Relaxed structures from a DFT study of these cases:
- a Si vacancy with added 4 H near the interface of amorphous SiO2 on amorphous InGaZnO4
- a Si vacancy near the interface of amorphous SiO2 on amorphous InGaZnO4

They can include metastable forms and reference structures, such as a clean host or a free molecule. Learned potentials proposed many of the starting structures, and made any amorphous part.

A periodic cell (Ga20H4In20O150Si34Zn20), relaxed in r2SCAN:
248
Lattice="11 0 0 0 11 0 0 0 26.3236" pbc="T T T"
O 6.879 4.556 0.016
Si 9.32 10.095 0.096
O 4.745 10.305 0.082
O 7.626 9.98 0.158
O 9.756 0.568 0.438
O 6.716 1.901 0.4
O 1.554 7.481 0.527
Zn 8.838 2.166 0.627
O 4.637 3.766 0.573
Zn 0.453 5.791 0.602
Ga 6.286 0.165 0.735
O 2.159 2.51 0.738
O 2.091 10.433 0.82
In 5.413 5.812 0.946
O 9.55 6.038 1.008
O 6.655 7.485 1.162
O 10.006 9.05 1.161
In 8.65 7.59 1.921
Ga 0.937 8.74 1.907
Zn 3.009 3.891 1.986
In 1.908 1.013 2.213
O 9.057 3.245 2.202
O 1.074 4.744 2.204
O 6.082 10.792 2.499
O 4.322 5.415 2.691
Zn 4.643 9.388 2.714
O 2.727 8.47 2.838
Ga 10.703 3.624 2.883
O 10.965 7.495 3.086
O 6.025 2.856 3.166
O 0.751 10.26 3.15
O 0.464 2.027 3.342
O 3.53 10.942 3.328
O 3.163 2.549 3.448
Zn 7.881 2.496 3.506
O 8.179 8.56 3.695
Ga 5.583 4.523 3.794
Zn 3.684 7.007 3.753
O 7.043 5.645 3.922
Zn 0.811 5.928 3.915
Zn 7.423 10.302 3.887
In 5.057 1.218 4.012
Ga 2.267 9.854 4.163
O 8.578 0.833 4.252
O 5.159 8.227 4.26
O 10.382 4.545 4.516
In 10.664 0.622 4.683
In 9.98 8.196 4.805
O 2.437 6.148 4.933
Zn 6.852 7.415 4.893
Ga 2.595 2.226 5.182
O 6.17 10.898 5.288
O 1.788 0.578 5.405
In 8.418 4.952 5.396
O 4.796 4.599 5.454
O 7.311 3.157 5.578
O 2.696 9.018 5.712
O 10.637 9.843 5.778
O 4.298 1.909 5.931
O 8.621 6.971 5.875
Zn 5.044 9.322 5.978
O 0.215 7.007 6.103
O 10.121 1.889 6.313
O 1.902 3.574 6.278
Ga 3.186 5.002 6.282
In 7.941 1.253 6.382
Zn 10.904 3.676 6.35
Ga 1.913 7.544 6.519
Ga 5.659 3.514 6.743
O 6.241 7.952 6.934
O 9.464 4.773 7.296
In 2.058 10.504 7.261
O 3.037 6.403 7.444
O 8.225 10.489 7.419
Ga 10.021 6.632 7.512
O 4.283 10.164 7.589
Ga 4.569 0.979 7.685
O 6.184 1.851 7.652
O 6.628 4.919 7.651
Zn 10.087 9.83 7.659
O 4.039 3.926 7.898
Ga 7.544 8.846 7.878
O 2.809 1.283 8.243
O 1.59 8.629 8.172
Zn 10.398 1.671 8.328
O 9.236 8.128 8.31
O 0.376 0.026 8.433
Ga 2.425 3.062 8.436
Zn 5.687 6.619 8.352
O 8.525 2.203 8.499
Ga 7.994 4.028 8.597
O 0.584 3.267 8.706
O 0.377 6.157 8.77
In 2.297 6.96 9.401
Ga 6.888 1.462 9.506
O 4.366 7.657 9.459
O 6.879 9.138 9.586
O 5.105 0.716 9.722
Ga 10.802 4.667 9.666
Zn 4.876 4.12 9.828
In 4.795 9.622 9.777
O 6.667 3.326 9.926
O 8.962 4.92 9.926
Zn 0.96 9.649 9.949
O 3.149 3.076 10.235
O 6.307 6.167 10.394
O 3.544 5.585 10.56
O 2.842 10.138 10.716
O 10.287 10.296 10.713
In 3.144 1.151 10.897
In 8.446 9.388 10.921
O 7.761 0.736 11.004
O 1.396 8.015 11.085
Ga 7.946 5.9 11.185
O 9.839 2.609 11.344
O 0.634 4.994 11.27
Ga 4.8 6.8 11.282
Ga 10.492 0.897 11.632
Zn 2.474 4.304 11.565
O 8.996 7.322 11.638
In 7.811 2.814 11.807
O 1.236 1.484 11.86
O 4.739 8.577 11.984
O 5.72 2.592 12.289
In 0.135 6.901 12.33
Zn 10.872 3.754 12.604
O 7.573 4.765 12.59
In 2.667 8.982 12.699
O 7.573 9.397 12.802
O 3.616 1.173 12.985
O 4.56 5.833 13.072
O 9.894 0.069 13.248
Zn 7.871 0.282 13.261
O 2.182 6.987 13.44
Si 5.117 1.617 13.475
O 2.438 4.289 13.456
Ga 5.719 9.28 13.484
O 5.921 0.194 13.571
O 10.382 5.404 13.576
O 10.389 8.417 13.612
In 5.873 4.329 13.779
Zn 8.399 7.821 13.785
O 1.309 10.273 13.79
In 1.757 1.516 13.949
O 8.227 2.119 13.895
Si 3.091 5.713 13.897
O 10.895 2.553 14.113
Si 10.734 9.916 14.06
O 6.423 7.795 14.328
O 3.984 9.354 14.463
O 5.167 2.611 14.73
Si 9.467 2.504 14.887
Si 9.819 5.437 15.095
O 8.675 6.548 15.253
H 6.345 7.693 15.296
O 9.154 3.99 15.459
O 3.493 5.706 15.479
H 7.44 5.744 15.458
O 6.625 5.114 15.611
O 10.224 10.038 15.605
O 2.189 1.997 15.846
H 6.977 4.359 16.104
O 0.078 5.632 16.095
Si 3.979 9.738 16.051
O 9.614 1.529 16.166
O 5.3 10.644 16.275
O 2.668 10.53 16.553
O 7.822 10.716 16.591
Si 9.415 10.996 16.621
O 4.453 3.793 17.041
Si 3.598 5.147 16.998
O 6.533 7.601 16.961
O 4.141 8.469 17.033
Si 2.443 1.058 17.102
H 7.386 7.252 17.228
Si 6.432 0.202 17.265
O 6.283 1.816 17.388
O 2.11 4.935 17.616
Si 0.579 5.466 17.6
Si 4.937 2.558 17.938
Si 5.178 7.565 17.867
O 3.742 1.477 17.999
O 4.448 6.14 17.972
O 1.208 1.101 18.14
O 9.961 10.749 18.117
O 0.53 6.95 18.268
O 10.602 4.492 18.468
O 6.303 10.602 18.768
Si 10.91 0.727 18.992
O 10.016 2.041 19.317
O 5.643 8.119 19.331
O 5.329 3.112 19.416
O 2.544 8.064 19.622
Si 1.086 7.353 19.716
Si 10.335 3.553 19.76
Si 5.755 9.641 19.932
O 0.353 0.011 20.363
O 3.108 4.065 20.434
O 4.229 9.961 20.384
O 0.086 8.388 20.458
O 1.246 6.013 20.598
O 0.654 3.479 20.685
Si 4.685 3.87 20.672
O 9.118 4.125 20.695
O 5.281 5.367 20.877
Si 3.256 8.782 20.898
Si 1.743 4.571 21.105
Si 0.549 9.713 21.285
O 6.636 9.79 21.271
O 4.009 7.629 21.765
O 2.088 9.494 21.755
O 4.934 3.018 22.023
Si 5.002 6.398 22.091
Si 8.807 3.965 22.278
O 7.52 3.027 22.515
O 6.455 6.977 22.451
O 10.717 9.894 22.633
O 1.907 4.705 22.701
Si 6.669 10.368 22.805
O 6.009 0.844 22.897
O 8.872 8.048 22.854
Si 6.082 2.443 22.999
O 10.138 3.422 23.016
O 8.516 5.41 23.017
O 8.245 10.603 23.135
Si 7.837 6.882 23.238
O 4.368 5.54 23.34
Si 9.382 9.499 23.404
Si 2.912 5.048 23.905
O 5.999 9.366 23.858
O 5.773 2.922 24.519
Si 10.557 3.436 24.589
O 2.362 6.341 24.73
O 0.727 2.349 24.832
O 2.961 3.686 24.796
O 7.574 6.925 24.848
O 9.712 9.456 24.977
O 2.981 0.917 25.137
O 2.834 9.081 25.088
O 10.897 4.928 25.181
O 9.123 3.171 25.342
Si 2.236 2.363 25.443
In 8.704 5.27 25.655
Si 2.753 7.569 25.717
In 6.176 8.459 25.656
Si 3.148 10.471 25.911
Si 5.942 3.224 26.099
O 4.308 7.276 26.196

A periodic cell (Ga20H4In20O150Si34Zn20), relaxed in r2SCAN:
248
Lattice="11 0 0 0 11 0 0 0 26.3236" pbc="T T T"
O 6.865 4.56 0.045
Si 9.306 10.097 0.103
O 4.718 10.307 0.117
O 7.61 9.981 0.156
O 6.696 1.907 0.407
O 9.736 0.57 0.455
O 1.536 7.485 0.539
Zn 8.821 2.171 0.638
O 4.617 3.775 0.591
Zn 0.438 5.795 0.611
Ga 6.274 0.168 0.736
O 2.138 2.512 0.749
O 2.059 10.43 0.828
In 5.399 5.823 0.957
O 9.535 6.043 1.022
O 6.639 7.498 1.179
O 9.989 9.055 1.174
In 8.636 7.595 1.938
Ga 0.924 8.751 1.911
Zn 3.006 3.893 1.987
In 1.896 1.015 2.22
O 9.062 3.245 2.216
O 1.073 4.751 2.215
O 6.086 10.801 2.504
O 4.324 5.422 2.709
Zn 4.637 9.394 2.697
O 2.713 8.473 2.843
Ga 10.705 3.63 2.899
O 10.959 7.504 3.102
O 6.034 2.868 3.178
O 0.743 10.269 3.162
O 3.524 10.943 3.321
O 0.475 2.041 3.374
O 3.172 2.551 3.445
Zn 7.888 2.5 3.519
O 8.18 8.563 3.721
Ga 5.592 4.535 3.804
Zn 3.678 7.015 3.756
O 7.054 5.658 3.942
Zn 0.816 5.938 3.915
Zn 7.416 10.305 3.901
In 5.053 1.223 4.001
O 5.155 8.236 4.245
Ga 2.264 9.855 4.167
O 8.582 0.832 4.263
O 10.382 4.559 4.529
In 10.668 0.618 4.696
In 9.986 8.203 4.826
O 2.436 6.159 4.947
Zn 6.843 7.423 4.901
Ga 2.597 2.231 5.175
O 6.151 10.903 5.288
O 1.801 0.579 5.407
In 8.425 4.973 5.417
O 4.807 4.612 5.465
O 7.32 3.171 5.593
O 2.709 9.016 5.716
O 10.701 9.833 5.794
O 4.304 1.919 5.927
O 8.626 6.996 5.922
Zn 5.025 9.319 5.963
O 0.217 7.014 6.133
O 10.13 1.893 6.319
O 1.911 3.577 6.274
Ga 3.193 5.004 6.285
In 7.946 1.263 6.384
Zn 10.912 3.681 6.354
Ga 1.922 7.543 6.531
Ga 5.664 3.517 6.748
O 6.224 7.934 6.917
O 9.472 4.779 7.312
O 8.26 10.445 7.306
In 2.057 10.501 7.257
O 3.04 6.396 7.458
Ga 10.03 6.641 7.544
O 4.292 10.156 7.592
Ga 4.573 0.972 7.661
O 6.185 1.844 7.655
O 6.638 4.92 7.665
Zn 10.104 9.831 7.665
Ga 7.546 8.84 7.815
O 4.045 3.918 7.902
O 2.819 1.272 8.236
O 1.617 8.626 8.19
Zn 10.404 1.67 8.331
O 0.387 0.029 8.444
Ga 2.433 3.048 8.429
Zn 5.722 6.617 8.383
O 9.229 8.137 8.366
O 8.522 2.183 8.493
Ga 8.007 4.016 8.596
O 0.593 3.265 8.682
O 0.386 6.166 8.799
In 2.336 6.941 9.418
Ga 6.876 1.459 9.513
O 4.395 7.643 9.492
O 6.892 9.185 9.517
O 5.105 0.713 9.731
Ga 10.829 4.653 9.666
Zn 4.873 4.085 9.83
In 4.813 9.616 9.763
O 6.668 3.329 9.924
O 8.989 4.868 9.938
Zn 0.994 9.621 9.95
O 3.142 3.054 10.232
O 6.387 6.233 10.423
O 3.612 5.556 10.579
O 2.874 10.111 10.73
O 10.293 10.236 10.682
In 8.513 9.202 10.805
In 3.156 1.13 10.897
O 7.776 0.758 10.998
O 1.436 7.992 11.094
Ga 7.999 5.856 11.208
O 9.872 2.563 11.307
O 0.69 4.948 11.261
Ga 4.852 6.775 11.326
Ga 10.495 0.841 11.599
Zn 2.532 4.284 11.588
O 9.108 7.254 11.6
In 7.838 2.811 11.789
O 1.242 1.422 11.859
O 4.765 8.537 12.053
O 5.727 2.607 12.307
In 0.202 6.851 12.334
Zn 10.921 3.674 12.567
O 7.624 4.732 12.606
O 7.535 9.286 12.65
In 2.695 8.963 12.717
O 3.632 1.151 12.982
Zn 7.879 0.219 13.058
O 4.63 5.846 13.127
O 9.892 0.002 13.208
O 2.216 6.966 13.435
O 5.959 0.181 13.503
Si 5.135 1.595 13.469
O 2.513 4.275 13.471
Ga 5.723 9.316 13.519
O 10.48 5.331 13.563
O 10.43 8.377 13.622
O 8.231 2.046 13.831
Zn 8.468 7.95 13.772
O 1.317 10.244 13.817
In 1.763 1.459 13.95
In 5.951 4.243 13.871
Si 3.143 5.707 13.915
O 10.895 2.499 14.104
Si 10.74 9.89 14.064
O 3.991 9.364 14.488
O 6.625 8.216 14.711
Si 9.442 2.448 14.843
O 5.198 2.532 14.764
Si 9.847 5.345 15.041
H 6.022 6.384 15.046
O 8.699 6.502 15.082
H 7.726 6.053 15.214
O 9.104 3.949 15.373
O 6.467 5.575 15.353
O 3.458 5.739 15.515
O 10.176 10.007 15.588
H 6.6 8.296 15.677
O 2.222 1.916 15.836
O 9.582 1.499 16.14
O -0.001 5.63 16.12
Si 4.036 9.731 16.086
O 5.312 10.711 16.257
Si 9.4 10.974 16.629
O 2.72 10.472 16.656
O 7.813 10.686 16.675
H 6.709 6.365 16.841
O 4.469 3.837 17.034
Si 3.534 5.14 17.024
O 4.344 8.45 17.005
Si 2.484 1.03 17.128
Si 6.421 0.231 17.3
O 6.314 1.843 17.422
O 6.654 7.175 17.384
O 2.036 4.832 17.574
Si 0.538 5.449 17.615
Si 4.966 2.603 17.933
O 3.775 1.513 17.998
Si 5.182 7.475 17.988
O 4.246 6.162 18.069
O 10.01 10.744 18.099
O 1.245 1.114 18.16
O 0.581 6.941 18.258
O 10.546 4.513 18.495
O 6.222 10.618 18.79
Si 10.934 0.731 18.988
O 10.025 2.037 19.306
O 5.332 3.162 19.418
O 5.535 8.158 19.422
O 2.532 8.12 19.647
Si 1.094 7.366 19.716
Si 10.301 3.55 19.772
Si 5.69 9.682 19.98
O 0.359 0.009 20.36
O 3.082 4.035 20.441
O 0.065 8.38 20.451
O 4.182 10.023 20.482
O 1.27 6.027 20.597
O 0.618 3.502 20.7
Si 4.665 3.889 20.676
O 9.076 4.094 20.71
O 5.221 5.4 20.888
Si 3.221 8.813 20.951
Si 1.728 4.575 21.11
Si 0.51 9.709 21.288
O 6.606 9.832 21.299
O 3.965 7.652 21.817
O 2.03 9.483 21.809
O 4.928 3.04 22.027
Si 4.963 6.419 22.114
Si 8.782 3.959 22.295
O 6.423 6.986 22.469
O 7.505 3.015 22.554
O 10.643 9.918 22.608
O 1.891 4.71 22.707
Si 6.619 10.382 22.84
O 5.961 0.858 22.944
O 8.837 8.053 22.875
Si 6.054 2.457 23.021
O 10.12 3.429 23.032
O 8.488 5.41 23.023
Si 7.807 6.88 23.248
O 8.189 10.606 23.201
O 4.347 5.548 23.365
Si 9.341 9.507 23.42
Si 2.891 5.05 23.917
O 5.934 9.373 23.879
O 5.74 2.95 24.537
Si 10.537 3.44 24.602
O 2.337 6.339 24.748
O 0.703 2.349 24.848
O 2.936 3.687 24.807
O 7.546 6.92 24.86
O 9.712 9.461 24.986
O 2.817 9.081 25.101
O 2.961 0.917 25.153
O 10.878 4.931 25.197
O 9.102 3.177 25.356
Si 2.214 2.363 25.454
In 8.686 5.276 25.669
Si 2.734 7.569 25.728
In 6.156 8.458 25.664
Si 3.125 10.47 25.924
Si 5.921 3.234 26.116
O 4.288 7.278 26.211

A periodic cell (Ga20H4In20O150Si34Zn20, charge +1, net moment 1 μB), relaxed in r2SCAN:
248
Lattice="11 0 0 0 11 0 0 0 26.3236" pbc="T T T"
O 6.877 4.555 0.016
Si 9.321 10.101 0.102
O 4.732 10.297 0.113
O 7.625 9.98 0.166
O 6.714 1.903 0.407
O 9.756 0.568 0.473
O 1.556 7.478 0.527
Zn 8.836 2.17 0.62
O 4.636 3.765 0.58
Zn 0.451 5.793 0.591
Ga 6.285 0.165 0.733
O 2.151 2.507 0.741
O 2.073 10.419 0.826
In 5.411 5.814 0.936
O 9.548 6.036 1.01
O 6.641 7.495 1.172
O 10.008 9.049 1.162
In 8.64 7.594 1.906
Ga 0.937 8.752 1.887
Zn 3.021 3.886 1.972
In 1.903 1.012 2.21
O 9.075 3.244 2.203
O 1.084 4.747 2.203
O 6.084 10.803 2.504
O 4.332 5.422 2.694
Zn 4.641 9.393 2.685
O 2.736 8.471 2.832
Ga 10.716 3.628 2.884
O 10.985 7.504 3.087
O 6.04 2.865 3.18
O 0.75 10.264 3.16
O 3.529 10.946 3.329
O 0.492 2.045 3.376
O 3.181 2.554 3.446
Zn 7.893 2.495 3.49
Zn 3.697 7.012 3.745
O 8.184 8.556 3.698
Ga 5.59 4.533 3.794
O 7.051 5.653 3.939
Zn 0.836 5.934 3.884
Zn 7.431 10.302 3.871
In 5.059 1.224 4.001
Ga 2.274 9.844 4.151
O 8.585 0.837 4.251
O 5.163 8.246 4.259
O 10.393 4.554 4.521
In 10.669 0.621 4.68
In 9.992 8.193 4.795
O 2.443 6.162 4.939
Zn 6.857 7.424 4.886
Ga 2.588 2.228 5.167
O 6.192 10.917 5.293
O 1.782 0.584 5.419
In 8.432 4.958 5.394
O 4.803 4.605 5.458
O 7.32 3.166 5.604
O 2.69 9.027 5.715
O 10.601 9.851 5.785
O 4.294 1.907 5.929
O 8.634 6.978 5.901
Zn 5.054 9.334 5.962
O 0.218 7.026 6.12
O 10.114 1.888 6.323
O 1.907 3.571 6.288
Zn 10.905 3.678 6.333
Ga 3.19 5 6.277
In 7.923 1.236 6.362
Ga 1.927 7.537 6.503
Ga 5.671 3.521 6.739
O 6.242 7.958 6.935
O 9.467 4.774 7.315
In 2.061 10.508 7.254
O 3.045 6.402 7.446
Ga 10.011 6.65 7.51
O 8.204 10.516 7.482
O 4.296 10.167 7.582
Ga 4.57 0.984 7.658
O 6.184 1.855 7.658
O 6.62 4.921 7.677
Zn 10.07 9.845 7.655
O 4.043 3.924 7.9
Ga 7.538 8.849 7.881
O 1.609 8.64 8.184
O 2.82 1.272 8.268
Zn 10.398 1.677 8.316
Zn 5.673 6.618 8.334
O 9.232 8.143 8.347
O 0.372 0.027 8.446
Ga 2.43 3.057 8.429
O 8.531 2.2 8.526
Ga 8.002 4.029 8.595
O 0.591 3.262 8.717
O 0.366 6.177 8.782
In 2.298 6.956 9.392
Ga 6.896 1.456 9.492
O 4.369 7.653 9.465
Ga 10.801 4.672 9.649
O 6.877 9.11 9.601
O 5.127 0.703 9.739
Zn 4.884 4.127 9.809
In 4.795 9.621 9.75
O 6.674 3.314 9.939
Zn 0.97 9.638 9.923
O 8.962 4.903 9.951
O 3.163 3.075 10.236
O 6.296 6.142 10.403
O 3.531 5.591 10.565
O 2.844 10.131 10.717
O 10.309 10.275 10.727
In 3.163 1.146 10.881
In 8.48 9.34 10.876
O 7.786 0.721 11.017
O 1.384 8.019 11.084
Ga 7.931 5.882 11.19
O 0.625 4.98 11.269
Ga 4.795 6.798 11.277
O 9.843 2.582 11.354
Ga 10.519 0.881 11.635
Zn 2.475 4.296 11.556
O 8.967 7.311 11.675
In 7.816 2.827 11.795
O 1.254 1.482 11.867
O 4.748 8.572 11.993
O 5.732 2.568 12.29
In 0.155 6.888 12.336
Zn 10.882 3.74 12.595
O 7.571 4.758 12.608
In 2.665 8.986 12.684
O 7.603 9.406 12.799
O 3.635 1.127 12.983
O 4.564 5.837 13.08
O 9.884 0.056 13.244
Zn 7.894 0.283 13.238
O 2.442 4.285 13.447
O 2.181 6.985 13.431
Si 5.127 1.595 13.471
Ga 5.693 9.287 13.488
O 5.957 0.178 13.567
O 10.394 5.391 13.569
O 10.368 8.408 13.611
In 5.86 4.315 13.777
Zn 8.409 7.821 13.765
O 1.294 10.262 13.782
O 8.224 2.1 13.885
Si 3.09 5.71 13.897
In 1.776 1.519 13.951
O 10.889 2.543 14.098
Si 10.726 9.907 14.071
O 6.475 7.818 14.318
O 3.99 9.347 14.461
O 5.168 2.59 14.724
Si 9.465 2.496 14.882
Si 9.822 5.427 15.085
O 8.679 6.553 15.207
H 6.446 7.729 15.302
O 9.138 3.986 15.433
O 3.484 5.704 15.476
H 7.41 5.721 15.462
O 6.598 5.111 15.611
O 10.207 10.03 15.607
O 2.183 2.014 15.843
H 6.914 4.367 16.141
O 0.058 5.63 16.102
Si 3.972 9.745 16.055
O 9.616 1.525 16.157
O 5.299 10.643 16.269
O 2.659 10.546 16.525
O 7.814 10.722 16.584
Si 9.407 10.996 16.629
O 6.518 7.601 16.93
O 4.447 3.792 17.033
Si 3.588 5.146 16.998
O 4.12 8.473 17.029
Si 2.432 1.068 17.099
Si 6.425 0.208 17.267
H 7.381 7.363 17.277
O 6.272 1.821 17.381
O 2.099 4.934 17.608
Si 0.567 5.466 17.61
Si 4.927 2.561 17.943
Si 5.165 7.572 17.858
O 3.733 1.478 17.993
O 4.445 6.143 17.959
O 1.193 1.1 18.127
O 9.951 10.748 18.12
O 0.523 6.95 18.269
O 10.591 4.488 18.468
O 6.3 10.607 18.766
Si 10.903 0.729 18.997
O 10.007 2.042 19.314
O 5.659 8.123 19.309
O 5.32 3.118 19.415
O 2.541 8.053 19.623
Si 1.078 7.351 19.721
Si 10.327 3.552 19.766
Si 5.753 9.641 19.931
O 0.354 0.013 20.361
O 3.104 4.073 20.428
O 4.224 9.952 20.368
O 0.081 8.391 20.457
O 1.23 6.008 20.598
O 0.651 3.472 20.681
Si 4.679 3.875 20.676
O 9.113 4.128 20.699
O 5.281 5.37 20.877
Si 3.252 8.777 20.898
Si 1.736 4.568 21.105
Si 0.547 9.715 21.287
O 6.629 9.787 21.271
O 4.013 7.632 21.764
O 2.086 9.493 21.753
O 4.926 3.021 22.024
Si 5.002 6.398 22.096
Si 8.803 3.968 22.283
O 7.512 3.035 22.52
O 6.454 6.977 22.459
O 10.715 9.9 22.633
O 1.904 4.697 22.701
Si 6.663 10.371 22.805
O 6.004 0.847 22.888
O 8.872 8.052 22.866
Si 6.075 2.445 22.999
O 10.136 3.42 23.015
O 8.518 5.412 23.029
O 8.239 10.606 23.134
Si 7.837 6.885 23.246
O 4.364 5.539 23.341
Si 9.381 9.507 23.406
Si 2.909 5.042 23.904
O 5.989 9.377 23.863
O 5.764 2.916 24.523
Si 10.554 3.431 24.587
O 2.356 6.334 24.731
O 0.721 2.342 24.834
O 2.957 3.681 24.8
O 7.572 6.929 24.857
O 9.714 9.478 24.98
O 2.831 9.078 25.09
O 2.976 0.91 25.151
O 10.894 4.922 25.184
O 9.117 3.167 25.337
Si 2.231 2.358 25.444
In 8.704 5.268 25.652
Si 2.751 7.563 25.713
In 6.173 8.459 25.652
Si 3.138 10.463 25.918
Si 5.939 3.223 26.099
O 4.307 7.273 26.19

A periodic cell (Ga20H4In20O150Si34Zn20, charge +2), relaxed in r2SCAN:
248
Lattice="11 0 0 0 11 0 0 0 26.3236" pbc="T T T"
O 6.88 4.548 0.015
Si 9.317 10.101 0.102
O 7.623 9.974 0.165
O 4.714 10.28 0.154
O 6.712 1.898 0.411
O 9.745 0.563 0.517
O 1.556 7.467 0.528
Zn 8.827 2.169 0.624
O 4.638 3.761 0.586
Zn 0.45 5.787 0.581
Ga 6.282 0.159 0.729
O 2.149 2.498 0.745
O 2.049 10.398 0.828
In 5.412 5.81 0.925
O 9.543 6.021 1.013
O 6.628 7.501 1.179
O 10.007 9.04 1.155
In 8.63 7.59 1.89
Ga 0.941 8.757 1.866
Zn 3.029 3.877 1.96
In 1.896 1.006 2.205
O 9.079 3.231 2.217
O 1.087 4.74 2.199
O 6.09 10.809 2.508
Zn 4.64 9.395 2.649
O 4.336 5.425 2.693
O 2.75 8.469 2.825
Ga 10.724 3.626 2.885
O 0.001 7.506 3.082
O 6.048 2.868 3.187
O 0.751 10.259 3.166
O 3.528 10.945 3.322
O 0.499 2.045 3.388
O 3.189 2.554 3.447
Zn 7.894 2.494 3.504
Zn 3.709 7.013 3.735
O 8.193 8.56 3.69
Ga 5.591 4.538 3.789
O 7.054 5.657 3.942
Zn 0.853 5.934 3.858
Zn 7.433 10.3 3.863
In 5.055 1.226 3.988
Ga 2.283 9.832 4.139
O 8.585 0.833 4.266
O 5.173 8.257 4.256
O 10.401 4.553 4.525
In 10.678 0.613 4.679
In 10.002 8.191 4.781
O 2.446 6.17 4.939
Zn 6.865 7.43 4.878
Ga 2.592 2.229 5.164
O 6.2 10.918 5.29
O 1.785 0.586 5.426
In 8.439 4.962 5.388
O 4.807 4.606 5.456
O 7.332 3.166 5.609
O 2.697 9.028 5.713
O 10.603 9.848 5.787
O 4.3 1.905 5.928
O 8.635 6.986 5.894
Zn 5.055 9.332 5.955
O 0.217 7.033 6.127
O 10.12 1.882 6.334
O 1.913 3.569 6.293
Zn 10.91 3.682 6.329
Ga 3.196 5.001 6.275
In 7.919 1.233 6.367
Ga 1.933 7.528 6.481
Ga 5.675 3.521 6.733
O 6.248 7.962 6.931
In 2.071 10.506 7.249
O 9.47 4.779 7.314
O 3.05 6.407 7.441
Ga 10.014 6.652 7.514
O 8.209 10.52 7.494
Zn 10.072 9.836 7.647
O 4.311 10.166 7.575
Ga 4.574 0.986 7.653
O 6.189 1.855 7.662
O 6.618 4.921 7.68
O 4.047 3.924 7.896
Ga 7.54 8.852 7.885
O 1.608 8.651 8.188
O 2.823 1.266 8.273
Zn 10.395 1.676 8.316
Zn 5.671 6.619 8.327
Ga 2.432 3.056 8.419
O 9.234 8.144 8.351
O 0.369 0.028 8.452
O 8.539 2.209 8.528
Ga 8.004 4.036 8.592
O 0.591 3.256 8.719
O 0.37 6.174 8.785
In 2.301 6.958 9.383
Ga 6.894 1.458 9.495
O 4.372 7.653 9.461
Ga 10.8 4.668 9.646
O 6.882 9.111 9.607
O 5.13 0.699 9.743
Zn 4.889 4.134 9.797
In 4.8 9.618 9.759
O 6.678 3.312 9.944
Zn 0.969 9.632 9.914
O 8.962 4.9 9.953
O 3.169 3.077 10.228
O 6.292 6.136 10.403
O 3.525 5.596 10.557
O 2.839 10.129 10.713
O 10.317 10.281 10.719
In 3.164 1.146 10.87
In 8.487 9.332 10.88
O 7.796 0.738 11.019
O 1.374 8.026 11.073
Ga 7.93 5.886 11.187
O 0.619 4.976 11.271
Ga 4.793 6.797 11.278
O 9.863 2.589 11.362
Zn 2.478 4.296 11.544
Ga 10.531 0.883 11.637
O 8.973 7.31 11.669
In 7.83 2.837 11.796
O 1.262 1.486 11.867
O 4.75 8.574 11.99
O 5.743 2.575 12.299
In 0.153 6.892 12.335
Zn 10.902 3.746 12.607
O 7.577 4.763 12.61
In 2.669 8.991 12.687
O 7.611 9.404 12.802
O 3.64 1.125 12.974
O 4.556 5.831 13.072
O 9.885 0.052 13.233
Zn 7.898 0.278 13.243
O 2.424 4.286 13.434
O 2.178 6.986 13.414
Si 5.13 1.588 13.465
Ga 5.694 9.282 13.493
O 5.962 0.175 13.565
O 10.401 5.389 13.57
O 10.367 8.408 13.608
In 5.869 4.332 13.779
Zn 8.407 7.829 13.774
O 1.292 10.264 13.778
O 8.223 2.094 13.883
Si 3.081 5.707 13.891
In 1.782 1.511 13.95
O 10.885 2.541 14.092
Si 10.725 9.907 14.072
O 6.476 7.812 14.32
O 3.991 9.35 14.458
O 5.172 2.598 14.71
Si 9.461 2.495 14.885
Si 9.827 5.424 15.089
O 8.688 6.555 15.198
H 6.445 7.725 15.307
O 9.131 3.986 15.422
O 3.475 5.697 15.467
H 7.407 5.728 15.473
O 6.588 5.131 15.61
O 10.195 10.031 15.6
O 2.196 2.034 15.831
O 0.058 5.62 16.106
Si 3.968 9.752 16.055
O 9.618 1.522 16.153
H 6.861 4.402 16.183
O 5.298 10.646 16.265
O 2.655 10.566 16.505
O 7.81 10.725 16.588
Si 9.403 10.994 16.634
O 6.506 7.607 16.931
O 4.461 3.797 17.02
Si 3.584 5.143 16.993
O 4.102 8.48 17.029
Si 2.43 1.083 17.094
Si 6.42 0.209 17.273
H 7.369 7.435 17.315
O 6.267 1.823 17.379
O 2.098 4.915 17.6
Si 0.569 5.456 17.618
Si 4.927 2.569 17.945
O 4.434 6.147 17.949
Si 5.15 7.58 17.86
O 3.727 1.491 17.989
O 1.178 1.12 18.101
O 9.955 10.747 18.119
O 0.534 6.942 18.271
O 10.589 4.481 18.471
O 6.287 10.609 18.77
Si 10.905 0.733 18.994
O 10.001 2.038 19.319
O 5.648 8.126 19.308
O 5.317 3.129 19.414
O 2.542 8.04 19.638
Si 1.075 7.346 19.729
Si 10.324 3.548 19.773
Si 5.741 9.642 19.937
O 0.384 0.014 20.345
O 3.101 4.088 20.423
O 4.213 9.951 20.374
O 0.077 8.395 20.451
O 1.211 6.004 20.611
O 0.651 3.465 20.683
Si 4.675 3.885 20.677
O 9.112 4.129 20.706
O 5.282 5.377 20.883
Si 3.247 8.773 20.911
Si 1.731 4.566 21.108
Si 0.547 9.718 21.281
O 6.619 9.781 21.277
O 4.016 7.635 21.78
O 2.078 9.483 21.765
O 4.917 3.028 22.024
Si 5.003 6.399 22.106
Si 8.799 3.966 22.288
O 7.503 3.041 22.526
O 6.456 6.977 22.476
O 10.697 9.923 22.613
O 1.905 4.682 22.705
Si 6.647 10.373 22.807
O 5.991 0.85 22.88
O 8.876 8.055 22.878
Si 6.066 2.447 22.995
O 10.13 3.409 23.02
O 8.523 5.409 23.048
O 8.22 10.605 23.146
O 4.365 5.534 23.35
Si 7.843 6.886 23.253
Si 9.376 9.52 23.402
Si 2.912 5.028 23.905
O 5.964 9.391 23.874
O 5.756 2.908 24.524
Si 10.555 3.416 24.587
O 2.351 6.315 24.738
O 0.721 2.328 24.839
O 2.959 3.668 24.805
O 7.578 6.933 24.867
O 9.727 9.508 24.976
O 2.828 9.066 25.094
O 2.976 0.895 25.166
O 10.89 4.909 25.186
O 9.121 3.153 25.347
Si 2.231 2.347 25.445
In 8.705 5.26 25.639
In 6.167 8.45 25.644
Si 2.75 7.548 25.709
Si 3.128 10.446 25.926
Si 5.938 3.217 26.097
O 4.306 7.264 26.186
